With MACE-MPA-0 (machine-learned potential), we obtain for YBiO2Te [P21/m] an atomic volume of 21.7 Å³/atom.
Calculations on CuGaBr4 [I-4, tetragonal] with PET-MAD-S 1.6 (machine-learned potential) yield an incompressibility of 11 GPa.